Simulation summary

Calculations on RuHfZr (I4mm) with PET-OMat-S (machine-learned potential) (remark: without LO-TO splitting) yield a top zone-centre optical mode of 211 cm⁻¹.